First-principles data

Task: estimate the transition-state theory with Eckart tunneling on r²SCAN-D4//ωB97X-D3(BJ) result for the gas-phase protolysis Pt(MeCp)(CH3)3 + CH3OH → Pt(CH3O)(CH3)3 + MeCpH (MeCpH: 1-methylcyclopentadiene) (remark: the same calculation in ωB97M-V missed its lab check on rates).
Answer: common logarithm of the high-pressure limiting rate coefficient in cm³ molecule⁻¹ s⁻¹ at 100 °C -26.0, common logarithm of the high-pressure limiting rate coefficient in cm³ molecule⁻¹ s⁻¹ at 200 °C -22.3, common logarithm of the high-pressure limiting rate coefficient in cm³ molecule⁻¹ s⁻¹ at 300 °C -20.5 and common logarithm of the high-pressure limiting rate coefficient in cm³ molecule⁻¹ s⁻¹ at 400 °C -19.6

Task: estimate the transition-state theory with Eckart tunneling on r²SCAN-D4//ωB97X-D3(BJ) result for the gas-phase reaction CH3C(O)OH + cyclo[NHSiH2NHSiH2] → CH3C(O)OSiH2NHSiH2NH2 (second reactant: a molecular model of a silazane ring of two Si; surface modeled: silicon nitride) (remark: not checked against measurements; a structure keeps a stray imaginary mode; overstated, as the saddle lies below the reactants).
Answer: common logarithm of the high-pressure limiting rate coefficient in cm³ molecule⁻¹ s⁻¹ at 100 °C -10.1, common logarithm of the high-pressure limiting rate coefficient in cm³ molecule⁻¹ s⁻¹ at 200 °C -11.0, common logarithm of the high-pressure limiting rate coefficient in cm³ molecule⁻¹ s⁻¹ at 300 °C -11.7 and common logarithm of the high-pressure limiting rate coefficient in cm³ molecule⁻¹ s⁻¹ at 400 °C -12.1